DFT results

DFT-PBEsol run on CaBi2Pb (P4/mmm) finished: computed energy gap = 0.00 eV
optB88-vdW run on HfSSe (P2/m) finished: V/N = 24.1 Å^3/atom